DFT results

tetragonal Pd9WMg2 (P4/mmm, tetragonal), substitutional Hg on the Mg site (HgMg), site fraction 1/8 by PBEsol → electronic density of states near the Fermi level (within about 0.4 eV) 0.677 states/eV per atom
orthorhombic Sn3PbCd4S8 (Pmm2, orthorhombic) by SCAN+rVV10 → theoretical band gap 0.28 eV
trigonal TlSbTeO6 (P312, trigonal), (11-20)-oriented surface, t_film = 10.6 Å by HISS → theoretical band gap 3.93 eV
hexagonal BiSrNa (P-62m, hexagonal) by HSE06 → theoretical band gap 0.73 eV